| Formula | Space group | Case | Method | Mean distance to the nearest neighbour [Å] | Shortest distance from Ge to its first shell of neighbours [Å] | Longest distance from Ge to its first shell of neighbours [Å] |
|---|---|---|---|---|---|---|
| Zr3Ge4 | Cmcm, orthorhombic | +2% (100) biaxial strain, out-of-plane dimension fixed | DFT-r2SCAN | 2.753 | 2.700 | 3.038 |